DFT results

| Compound | Symmetry | System | Functional | Remark | Result |
|---|---|---|---|---|---|
| orthorhombic SnMn2S4 | Cmmm | - | mBEEF | - | max. atomic spin moment m_s 4.393 μB |
| TaCu5 | P4/mmm | (110) surface, 3.8 Å film | LDA | - | work function Φ 4.62 eV |
| tetragonal CuPd9Zr2 | P4/mmm | neutral Zr vacancy (VZr), 24-atom host supercell, chemical potentials taken from the elemental phases | LDA | doubtful: it includes the strain energy of another functional's geometry | formation energy 6.12 eV |
| triclinic ordered Mg0.125Zn0.875S0.875Te0.125 | P1 | neutral Zn vacancy (VZn) (site 6 of 7), supercell of 32 atoms | PBEsol | doubtful: the moment doesn't fit the electron count, so bands are partly filled on this k-mesh | computed widest band gap in the vicinity of the Fermi level 1.634 eV; computed E_gap (HOMO-LUMO) 0.000 eV |
| Rb4Hg2O | C2/m | (010) surface, 8.5 Å film | HSE06 | doubtful: the cells may differ in a second way, such as a distortion that only some of them made, so their differences needn't come from the stated change | computed band gap 0.19 eV |
| Sn2SiN4 | Imma | - | HSE06 | - | CBM effective mass 0.20 mₑ |
| orthorhombic Zn2MgCa5 | Fmmm | neutral Zn self-interstitial (Zn_i), supercell of 32 atoms | r2SCAN | - | DOS within ~0.4 eV of E_F 0.859 states/eV per atom |
| trigonal ordered NbMoS1.5Se2.5 | P3m1 | Sb replacing Se (SbSe) (site 2 of 5), 1 in every 15 substituted | HSE06 | - | DOS within ~0.4 eV of E_F 0.501 states/eV per atom |